Relaxed structures from a DFT study of an O vacancy near the interface of amorphous ZrO2 on amorphous Al2O3

They can include metastable forms and reference structures, such as a clean host or a free molecule. Learned potentials proposed many of the starting structures, and made any amorphous part.

A reaction's end (Al52H2O157Zr40), relaxed in r2SCAN:
251
Lattice="11 0 0 0 11 0 0 0 23.5601" pbc="T T T"
O 0.703 4.488 0.145
Al 3.326 7.114 0.139
Zr 0.028 6.548 0.175
Zr 4.634 2.228 0.433
Zr 1.113 9.461 0.407
O 9.599 3.083 0.505
O 7.111 7.234 0.502
O 2.303 0.148 0.59
O 3.74 5.379 0.603
Zr 8.135 1.758 0.801
O 10.1 8.28 1.044
Zr 8.051 8.904 1.045
Zr 4.491 9.983 1.102
O 1.644 7.556 1.335
O 8.619 10.917 1.403
O 4.394 7.744 1.485
O 7.44 4.963 1.606
O 0.833 1.931 1.657
O 6.333 9.804 1.768
Zr 5.362 5.753 1.92
O 4.352 1.038 2.008
O 5.014 3.63 2.013
O 10.214 5.852 2.114
Zr 0.001 3.789 2.158
O 0.726 9.836 2.394
O 6.97 1.587 2.574
O 3.304 9.849 2.748
Zr 2.071 0.593 2.77
O 1.62 4.311 3.063
Zr 10.652 8.051 3.052
O 8.509 8.922 3.107
Zr 2.983 7.9 3.29
Zr 8.306 5.335 3.409
O 3.95 6.112 3.414
O 6.656 6.694 3.378
Zr 7.445 10.763 3.462
Zr 5.197 2.349 3.601
O 9.501 3.595 3.579
O 1.245 7.054 3.95
O 3.299 1.58 4.119
O 9.097 0.74 4.178
O 6.947 3.911 4.212
O 9.4 6.955 4.393
O 0.979 0.756 4.471
O 6.047 9.55 4.453
Zr 2.664 4.961 4.616
O 4.409 3.876 4.705
Zr 7.466 7.94 4.872
Zr 8.363 2.495 5.02
O 10.904 8.968 4.959
O 6.507 1.414 5.132
O 3.438 8.356 5.202
Zr 10.413 10.836 5.517
O 1.799 3.385 5.647
O 8.456 9.698 5.62
O 7.532 5.97 5.689
Zr 2.348 1.407 5.982
Zr 5.831 4.744 5.977
Zr 10.923 7.147 6.05
O 1.611 5.908 6.165
Zr 4.788 9.453 6.156
O 4.167 0.422 6.296
O 10.041 1.968 6.275
O 10.2 5.177 6.285
O 4.166 5.892 6.453
O 7.717 3.46 6.709
O 6.517 8.31 6.663
O 1.311 10.857 6.771
O 4.872 3.259 7.19
Zr 0.74 4.135 7.222
O 1.111 8.097 7.439
Zr 5.767 1.427 7.451
Zr 8.497 5.262 7.528
O 7.795 0.817 7.643
O 9.372 7.342 7.633
Zr 7.827 9.703 7.572
O 9.933 10.461 7.572
Zr 2.892 6.916 7.662
O 1.573 2.327 7.916
O 5.838 10.362 7.932
O 6.431 5.314 7.958
O 3.768 8.755 7.976
Zr 9.562 1.632 8.249
O 10.009 3.759 8.429
O 1.536 5.484 8.543
Zr 0.753 9.878 8.452
O 4.009 1.031 8.9
Zr 5.104 4.248 9.023
O 6.195 2.447 9.225
O 4.096 6.088 9.428
O 0.008 0.759 9.515
O 8.396 9.307 9.495
Zr 4.313 10.068 9.545
O 8.581 5.615 9.558
O 3.225 3.656 9.749
Zr 2.24 1.793 9.79
O 2.194 10.454 9.816
Zr 9.465 7.466 9.903
O 0.069 8.711 10.033
O 8.93 2.192 10.116
O 5.784 8.518 10.174
O 2.297 7.432 10.321
Zr 2.14 5.344 10.481
O 0.845 3.724 10.631
Zr 9.591 4.09 10.617
O 5.829 10.977 10.694
Zr 5.604 1.917 11.103
O 5.573 4.073 11.07
O 10.639 6.072 11.091
Zr 4.467 7.307 11.101
Zr 7.287 9.638 11.193
Zr 10.159 0.903 11.451
O 3.687 1.619 11.465
O 3.674 9.166 11.463
O 8.456 7.867 11.596
Zr 1.553 8.97 11.579
O 1.268 1.455 11.77
O 8.191 0.376 11.931
O 8.217 4.482 12.128
O 10.17 2.8 12.245
O 3.247 5.905 12.198
O 6.163 6.586 12.214
Al 6.498 4.851 12.288
O 10.919 10.133 12.25
Al 0.885 3.203 12.365
Al 2.719 1.229 12.92
O 6.437 2.127 12.944
Al 10.771 6.289 12.865
O 1.123 7.472 13.031
Al 7.557 7.361 13.114
O 0.697 4.806 13.219
O 6.971 9.113 13.173
O 2.079 10.468 13.396
Al 8.087 1.38 13.507
O 2.211 2.903 13.551
O 9.102 6.32 13.674
O 4.216 0.637 13.842
O 9.82 0.836 13.782
Al 2.732 6.568 13.8
O 6.605 4.625 14.048
Al 0.269 10.72 13.997
Al 8.39 4.583 14.139
O 3.559 8.171 14.087
Al 5.596 1.532 14.408
Al 3.549 9.994 14.417
O 8.631 2.857 14.452
O 4.383 5.849 14.641
O 7.019 0.478 14.714
Al 6.819 9.71 14.836
Al 1.533 4.07 14.857
O 6.753 7.302 14.891
O 0.825 1.181 15.08
Al 10.208 2.155 15.081
Al 4.901 7.518 15.14
O 10.582 9.702 15.245
Al 5.391 4.607 15.313
O 1.98 5.792 15.265
O 5.152 9.479 15.427
O 10.833 3.853 15.511
O 5.209 2.808 15.579
O 8.123 9.175 15.887
O 8.409 5.208 15.969
O 3.015 10.734 15.956
Al 8.13 7.313 16.099
Al 2.158 1.285 16.224
O 2.367 3.124 16.166
O 9.904 7.105 16.339
H 1.528 8.102 16.386
Al 10.984 8.494 16.449
O 9.586 1.231 16.459
Al 9.263 10.432 16.502
Al 10.242 5.239 16.61
O 4.253 7.34 16.801
Al 2.343 6.27 16.998
O 5.837 4.89 17.064
Al 4.314 10.257 17.163
Al 5.495 2.363 17.34
O 5.282 0.685 17.423
O 7.232 2.838 17.537
Al 7.62 4.65 17.494
O 0.7 5.684 17.551
Al 8.503 1.657 17.745
O 7.29 7.131 17.684
O 10.386 9.703 17.704
O 8.022 10.977 17.824
O 2.486 1.484 17.932
Al 2.541 3.323 17.95
O 3.201 5.058 17.993
Al 5.538 7.576 17.991
O 9.598 4.399 18.106
H 2.283 7.34 18.218
O 5.508 9.303 18.193
O 2.938 10.001 18.402
O 4.419 3.096 18.613
Al 4.879 4.923 18.641
Al 6.866 10.211 18.874
O 1.137 3.538 19.083
Al 2.196 8.613 19.067
Al 0.149 5.071 19.206
O 7.588 5.097 19.236
O 9.143 2.055 19.306
Al 10.672 10.348 19.343
O 5.181 6.559 19.364
Al 7.992 6.939 19.441
Al 2.66 0.478 19.455
O 0.832 0.602 19.724
O 9.72 6.806 19.677
O 7.665 8.833 19.677
Al 8.807 3.834 19.763
O 0.617 8.924 19.767
O 1.117 6.197 20.25
O 6.678 0.411 20.252
Al 0.938 2.303 20.358
O 2.698 1.996 20.462
O 5.317 4.412 20.462
O 2.968 7.982 20.455
O 9.443 10.762 20.526
Al 3.94 3.195 20.605
Al 10.987 7.517 20.616
Al 8.252 1.257 20.686
O 10.251 4.205 20.732
O 3.741 10.633 20.777
O 7.809 3.016 21.023
Al 2.679 6.306 21.1
O 7.223 6.945 21.136
Al 5.687 6.059 21.197
O 2.972 4.517 21.394
Al 7.25 8.679 21.388
Al 5.274 0.291 21.451
Al 3.984 8.912 21.52
O 5.038 2.203 21.605
O 5.685 9.376 21.723
Al 6.365 3.441 21.837
O 4.354 6.926 22.036
O 0.424 2.391 22.087
O 0.075 8.055 22.308
Al 9.53 10.603 22.28
O 8.455 0.982 22.461
Al 10.33 3.838 22.544
O 6.39 5.044 22.59
O 8.416 9.262 22.572
O 1.96 6.345 22.746
O 9.404 5.494 22.94
O 0.058 10.937 23.052
O 5.078 0.329 23.238
Al 2.478 4.526 23.165
O 3.143 8.927 23.15
Al 1.247 1.516 23.482
O 6.573 2.674 23.493
O 2.746 2.753 23.457
Al 7.738 5.679 23.535

A reaction's end (Al52H2O157Zr40), relaxed in HSE06:
251
Lattice="11 0 0 0 11 0 0 0 23.5601" pbc="T T T"
Al 3.276 7.124 0.079
O 0.692 4.493 0.158
Zr 0.01 6.538 0.18
Zr 4.607 2.227 0.432
Zr 1.083 9.453 0.385
O 9.595 3.067 0.522
O 7.098 7.237 0.499
O 2.274 0.138 0.579
O 3.727 5.4 0.554
Zr 8.102 1.786 0.809
Zr 4.455 9.968 1.037
O 10.069 8.259 1.068
Zr 8.026 8.885 1.054
O 1.634 7.552 1.274
O 4.356 7.751 1.427
O 8.546 10.932 1.412
O 7.407 4.975 1.604
O 0.844 1.937 1.68
O 6.288 9.783 1.731
Zr 5.327 5.758 1.901
O 4.333 1.047 1.993
O 4.977 3.647 2.013
O 10.211 5.832 2.115
Zr 10.986 3.8 2.174
O 0.729 9.808 2.379
O 6.944 1.617 2.59
O 3.296 9.845 2.687
Zr 2.058 0.573 2.763
O 1.579 4.309 3.113
Zr 10.645 8.049 3.068
O 8.48 8.941 3.111
Zr 2.975 7.908 3.245
Zr 8.273 5.338 3.405
O 3.922 6.116 3.377
O 6.649 6.693 3.378
Zr 7.408 10.773 3.383
Zr 5.162 2.373 3.605
O 9.467 3.583 3.569
O 1.257 7.069 3.906
O 3.279 1.573 4.114
O 9.012 0.686 4.24
O 6.944 3.934 4.223
O 9.395 6.954 4.386
O 0.966 0.719 4.466
O 6.096 9.612 4.475
Zr 2.663 4.971 4.617
O 4.408 3.904 4.709
Zr 7.472 7.956 4.877
Zr 8.335 2.489 5.024
O 10.923 8.955 4.96
O 3.487 8.4 5.122
O 6.44 1.501 5.176
Zr 10.393 10.815 5.539
O 1.823 3.394 5.673
O 7.535 5.992 5.706
O 8.534 9.579 5.704
Zr 2.317 1.397 5.963
Zr 5.849 4.753 5.988
Zr 10.923 7.157 6.079
Zr 4.787 9.465 6.149
O 1.627 5.932 6.162
O 4.127 0.426 6.32
O 10.018 1.925 6.273
O 10.24 5.18 6.304
O 4.184 5.91 6.463
O 6.502 8.337 6.65
O 7.762 3.489 6.692
O 1.272 10.867 6.778
O 4.91 3.285 7.203
Zr 0.772 4.141 7.239
Zr 5.75 1.433 7.447
O 1.132 8.102 7.449
Zr 8.532 5.258 7.525
O 7.785 0.822 7.642
Zr 7.814 9.718 7.584
O 9.925 10.473 7.603
Zr 2.911 6.909 7.664
O 9.439 7.291 7.665
O 1.595 2.322 7.926
O 5.827 10.374 7.922
O 6.465 5.308 7.962
O 3.788 8.745 7.958
Zr 9.569 1.618 8.253
O 10.05 3.735 8.426
O 1.59 5.472 8.544
Zr 0.75 9.883 8.461
O 4.038 1.029 8.933
Zr 5.149 4.256 9.032
O 6.199 2.443 9.217
O 0.013 0.741 9.528
O 4.124 6.084 9.453
O 8.378 9.248 9.478
Zr 4.336 10.058 9.536
O 8.631 5.585 9.555
Zr 2.281 1.792 9.789
O 3.269 3.646 9.752
O 2.213 10.446 9.787
Zr 9.49 7.442 9.916
O 0.083 8.714 10.049
O 8.972 2.189 10.121
O 5.779 8.52 10.189
O 2.322 7.407 10.357
Zr 2.201 5.327 10.478
Zr 9.632 4.07 10.619
O 0.884 3.739 10.656
O 5.861 10.97 10.689
Zr 5.611 1.907 11.084
O 5.63 4.058 11.063
O 10.649 6.067 11.103
Zr 4.477 7.316 11.122
Zr 7.306 9.623 11.191
O 3.675 9.171 11.438
Zr 10.211 0.875 11.467
O 3.707 1.626 11.472
O 8.474 7.861 11.594
Zr 1.575 8.964 11.577
O 1.304 1.448 11.758
O 8.255 0.335 11.923
O 8.27 4.481 12.13
O 10.206 2.763 12.246
O 3.288 5.873 12.202
O 6.19 6.578 12.207
Al 6.55 4.848 12.274
O 10.963 10.121 12.306
Al 0.911 3.194 12.38
Al 2.74 1.223 12.926
O 6.476 2.102 12.909
Al 10.805 6.278 12.869
O 1.163 7.46 13.02
Al 7.581 7.355 13.115
O 0.715 4.795 13.244
O 6.993 9.106 13.161
O 2.116 10.461 13.414
Al 8.121 1.355 13.499
O 2.223 2.891 13.569
O 9.138 6.323 13.686
O 4.25 0.643 13.829
O 9.836 0.789 13.831
Al 2.815 6.536 13.808
O 6.647 4.631 14.036
O 3.649 8.162 14.034
Al 8.432 4.577 14.13
Al 0.303 10.696 14.073
Al 5.634 1.534 14.384
O 8.66 2.845 14.439
Al 3.611 10.003 14.406
O 7.038 0.471 14.696
O 4.421 5.859 14.658
Al 6.861 9.701 14.829
Al 1.539 4.072 14.876
O 6.8 7.318 14.9
H 1.345 8.222 14.922
O 0.846 1.195 15.095
Al 10.219 2.136 15.102
Al 4.944 7.533 15.157
Al 5.435 4.612 15.301
O 2.007 5.809 15.286
O 5.189 9.479 15.415
O 10.735 9.706 15.438
O 5.239 2.82 15.545
O 10.839 3.842 15.519
H 1.762 8.312 15.549
O 8.197 9.184 15.851
O 3.044 10.743 15.938
O 8.442 5.226 15.975
Al 8.204 7.329 16.099
Al 2.184 1.299 16.228
O 2.394 3.15 16.188
O 9.988 7.114 16.391
O 9.6 1.227 16.492
Al 9.309 10.42 16.548
Al 10.245 5.216 16.623
Al 0.088 8.482 16.726
O 4.266 7.375 16.821
Al 2.29 6.27 17.046
O 5.845 4.897 17.053
Al 4.306 10.282 17.184
Al 5.491 2.391 17.313
O 5.254 0.722 17.411
O 7.23 2.851 17.519
Al 7.631 4.662 17.497
O 0.709 5.574 17.562
Al 8.481 1.651 17.747
O 7.327 7.153 17.671
O 10.321 9.71 17.842
O 7.991 10.977 17.811
O 2.461 1.492 17.937
Al 2.533 3.338 17.977
Al 5.574 7.609 17.987
O 9.583 4.389 18.121
O 3.184 5.135 18.087
O 5.514 9.335 18.188
O 2.912 9.997 18.375
O 4.402 3.134 18.576
Al 4.895 4.949 18.637
Al 2.056 8.542 18.81
Al 6.868 10.218 18.892
O 1.136 3.526 19.12
Al 0.122 5.033 19.224
O 7.581 5.099 19.239
O 9.084 2.054 19.32
O 5.277 6.566 19.345
Al 2.631 0.451 19.442
Al 10.665 10.356 19.449
Al 7.972 6.945 19.455
O 9.695 6.832 19.689
O 7.633 8.832 19.697
O 0.818 0.618 19.759
Al 8.78 3.828 19.777
O 0.642 8.956 19.857
O 1.08 6.205 20.204
O 2.989 7.897 20.173
O 6.653 0.407 20.27
O 2.716 1.981 20.446
Al 0.964 2.298 20.39
O 5.298 4.42 20.453
Al 3.933 3.198 20.593
Al 10.972 7.527 20.623
O 9.409 10.786 20.582
Al 8.214 1.268 20.71
O 10.227 4.198 20.746
O 3.707 10.613 20.739
O 7.786 3.029 21.047
Al 2.657 6.295 21.019
Al 5.676 6.068 21.175
O 7.217 6.948 21.165
Al 5.225 0.264 21.439
O 2.943 4.508 21.36
Al 7.201 8.684 21.401
Al 3.909 8.863 21.37
O 5.021 2.213 21.608
O 5.612 9.35 21.687
Al 6.336 3.448 21.849
O 4.284 6.937 21.937
O 0.425 2.394 22.107
O 0.03 8.035 22.329
Al 9.471 10.626 22.331
O 8.409 1.009 22.49
Al 10.315 3.834 22.561
O 6.353 5.058 22.589
O 8.349 9.287 22.598
O 1.923 6.332 22.681
O 9.385 5.477 22.958
Al 2.461 4.536 23.129
O 3.083 8.916 23.05
O 0.005 10.932 23.091
O 5.04 0.335 23.218
Al 1.235 1.529 23.508
O 6.541 2.688 23.511
O 2.737 2.765 23.455
Al 7.714 5.681 23.528

A reaction's end (Al52H2O157Zr40), relaxed in HSE06:
251
Lattice="11 0 0 0 11 0 0 0 23.5601" pbc="T T T"
Al 3.329 7.117 0.149
O 0.706 4.492 0.17
Zr 0.026 6.548 0.192
Zr 4.635 2.213 0.441
Zr 1.105 9.464 0.426
O 9.601 3.073 0.522
O 7.156 7.262 0.464
O 2.284 0.15 0.608
O 3.747 5.385 0.615
Zr 8.131 1.762 0.795
Zr 8.058 8.913 1.038
O 10.099 8.278 1.058
Zr 4.487 9.983 1.117
O 1.632 7.569 1.34
O 8.596 10.93 1.404
O 4.387 7.733 1.508
O 7.412 4.993 1.61
O 0.846 1.947 1.68
O 6.33 9.797 1.755
O 4.352 1.028 2.012
O 5 3.619 2.024
Zr 5.335 5.731 1.957
O 10.212 5.845 2.115
Zr 0.001 3.804 2.176
O 0.709 9.848 2.392
O 6.961 1.591 2.567
O 3.281 9.837 2.736
Zr 2.06 0.586 2.776
O 1.59 4.321 3.119
Zr 10.643 8.072 3.065
O 8.501 8.935 3.103
Zr 2.98 7.895 3.294
Zr 8.296 5.347 3.404
O 3.929 6.098 3.427
O 6.654 6.697 3.387
Zr 7.443 10.77 3.435
Zr 5.191 2.339 3.608
O 9.485 3.607 3.574
O 1.234 7.103 3.957
O 3.294 1.566 4.123
O 9.075 0.735 4.18
O 6.952 3.927 4.208
O 9.397 6.962 4.385
O 0.976 0.741 4.475
O 6.07 9.577 4.457
Zr 2.688 4.931 4.642
O 4.429 3.866 4.718
Zr 7.475 7.956 4.866
Zr 8.353 2.498 5.005
O 10.886 8.973 4.966
O 6.497 1.443 5.126
O 3.481 8.366 5.179
Zr 10.395 10.841 5.521
O 8.468 9.69 5.634
O 1.82 3.375 5.679
O 7.538 5.989 5.691
Zr 2.333 1.39 5.975
Zr 5.864 4.735 5.984
Zr 10.951 7.154 6.046
O 1.641 5.912 6.157
Zr 4.803 9.46 6.154
O 4.149 0.421 6.321
O 10.012 1.935 6.268
O 10.247 5.188 6.297
O 4.185 5.873 6.468
O 6.527 8.333 6.647
O 7.757 3.494 6.675
O 1.279 10.865 6.772
O 4.919 3.264 7.199
Zr 0.768 4.141 7.24
O 1.138 8.1 7.426
Zr 5.749 1.42 7.483
Zr 8.532 5.275 7.505
Zr 2.915 6.911 7.649
O 9.417 7.321 7.631
Zr 7.824 9.726 7.566
O 9.918 10.468 7.576
O 7.78 0.828 7.661
O 1.585 2.318 7.925
O 5.834 10.359 7.929
O 6.463 5.301 7.953
O 3.796 8.738 7.965
Zr 9.566 1.627 8.245
O 10.038 3.748 8.416
Zr 0.739 9.877 8.446
O 1.583 5.48 8.533
O 4.038 1.027 8.934
Zr 5.14 4.255 9.021
O 6.195 2.446 9.231
O 4.119 6.08 9.445
O 10.998 0.742 9.508
O 8.611 5.607 9.53
O 8.368 9.268 9.472
Zr 4.32 10.052 9.542
O 3.261 3.64 9.732
Zr 2.259 1.79 9.788
O 2.199 10.448 9.774
Zr 9.464 7.456 9.898
O 0.073 8.698 10.02
O 8.96 2.199 10.104
O 5.764 8.525 10.191
O 2.31 7.409 10.331
Zr 2.198 5.326 10.462
O 0.88 3.748 10.633
Zr 9.605 4.095 10.607
O 5.829 10.971 10.699
Zr 5.577 1.91 11.088
O 5.587 4.061 11.062
O 10.61 6.07 11.093
Zr 4.458 7.312 11.111
Zr 7.29 9.633 11.183
Zr 10.174 0.911 11.443
O 3.65 9.162 11.444
O 3.675 1.622 11.473
O 8.449 7.867 11.58
Zr 1.546 8.954 11.566
O 1.271 1.462 11.748
O 8.216 0.356 11.906
O 8.225 4.484 12.104
O 10.182 2.808 12.215
O 3.252 5.899 12.197
O 6.161 6.581 12.199
O 10.937 10.141 12.236
Al 6.511 4.848 12.271
Al 0.89 3.213 12.36
Al 2.707 1.226 12.924
O 6.431 2.102 12.915
Al 10.771 6.282 12.858
O 1.12 7.469 13.013
Al 7.556 7.355 13.099
O 0.693 4.806 13.23
O 6.975 9.107 13.155
O 2.076 10.472 13.399
Al 8.086 1.369 13.482
O 2.189 2.892 13.558
O 9.099 6.315 13.667
O 9.83 0.846 13.758
Al 2.732 6.561 13.799
O 4.203 0.643 13.85
O 6.611 4.628 14.03
Al 0.267 10.72 13.992
Al 8.394 4.582 14.127
O 3.552 8.17 14.084
Al 5.599 1.527 14.393
O 8.632 2.853 14.42
Al 3.543 9.997 14.423
O 4.387 5.854 14.639
O 7.018 0.467 14.686
Al 6.816 9.698 14.819
Al 1.518 4.063 14.864
O 6.753 7.312 14.883
O 0.81 1.173 15.093
Al 10.197 2.15 15.073
Al 4.895 7.524 15.14
O 10.57 9.706 15.242
Al 5.401 4.613 15.301
O 1.982 5.785 15.265
O 5.148 9.479 15.41
O 10.82 3.85 15.515
O 5.22 2.815 15.557
O 8.116 9.178 15.884
O 8.405 5.203 15.969
O 3.007 10.728 15.963
Al 8.122 7.316 16.097
Al 2.148 1.28 16.228
O 2.356 3.116 16.17
O 9.892 7.107 16.341
O 9.552 1.231 16.444
H 1.51 8.103 16.403
Al 10.966 8.501 16.451
Al 9.25 10.434 16.5
Al 10.23 5.238 16.615
O 4.26 7.346 16.799
Al 2.328 6.258 16.999
O 5.831 4.885 17.057
Al 4.308 10.268 17.169
Al 5.487 2.377 17.321
O 5.267 0.7 17.398
O 7.223 2.842 17.53
Al 7.611 4.652 17.494
O 0.688 5.686 17.555
Al 8.483 1.655 17.74
O 7.288 7.129 17.685
O 10.381 9.72 17.702
O 8.011 10.975 17.827
O 2.472 1.48 17.935
Al 2.538 3.316 17.955
O 3.192 5.055 17.987
Al 5.537 7.581 17.991
O 9.596 4.402 18.114
H 2.299 7.34 18.223
O 5.509 9.312 18.188
O 2.936 10.001 18.414
O 4.413 3.101 18.601
Al 4.868 4.925 18.632
Al 6.869 10.204 18.885
O 1.136 3.541 19.091
Al 2.189 8.613 19.077
Al 0.142 5.071 19.212
O 7.584 5.094 19.234
O 9.123 2.055 19.298
Al 10.669 10.355 19.345
O 5.174 6.557 19.357
Al 7.99 6.933 19.444
Al 2.651 0.482 19.461
O 0.827 0.608 19.74
O 9.716 6.794 19.695
O 7.664 8.829 19.683
Al 8.802 3.83 19.763
O 0.602 8.92 19.764
O 6.67 0.405 20.26
O 1.114 6.193 20.259
Al 0.938 2.313 20.371
O 2.698 2.004 20.456
O 5.303 4.414 20.46
O 2.946 7.989 20.477
O 9.44 10.772 20.526
Al 3.933 3.203 20.616
Al 10.985 7.512 20.626
Al 8.242 1.259 20.683
O 10.249 4.18 20.741
O 3.731 10.635 20.786
O 7.794 3.012 21.015
Al 2.671 6.309 21.119
O 7.21 6.948 21.128
Al 5.68 6.058 21.191
O 2.967 4.52 21.413
Al 7.244 8.679 21.394
Al 5.263 0.286 21.456
Al 3.974 8.916 21.532
O 5.029 2.207 21.617
O 5.676 9.376 21.717
Al 6.36 3.439 21.839
O 4.346 6.924 22.036
O 0.44 2.396 22.108
O 0.07 8.035 22.321
Al 9.528 10.617 22.278
O 8.461 0.999 22.461
Al 10.333 3.835 22.564
O 6.4 5.045 22.578
O 8.409 9.284 22.571
O 1.958 6.342 22.767
O 9.411 5.483 22.957
O 0.052 10.925 23.062
O 5.052 0.322 23.242
Al 2.482 4.529 23.182
O 3.15 8.931 23.171
Al 1.249 1.528 23.508
O 6.564 2.669 23.499
O 2.761 2.758 23.478
Al 7.737 5.686 23.535
